First-principles data

uncovered, distorted (100) face of TaN in its cubic phase, surface N atom (bonded to 4 Ta, and to Si of the adsorbate; 0.6 Å below the adsorbate-free surface's top heavy atom) beside reacted SiCl2 (split into ClSi (on N and Ta) and Cl (on Ta)), surface coverage 0.65 nm⁻² by r2SCAN+rVV10 (remark: the thin slab distorts; the surface is metastable, as it has a lower form; includes a rearrangement of the slab; other products may be lower) -> distance from N to its nearest bonded Ta neighbour 2.11 Å, maximum bond distance r_max(N–Ta) 2.60 Å, N(surface)-Si(adsorbate) bond distance 1.81 Å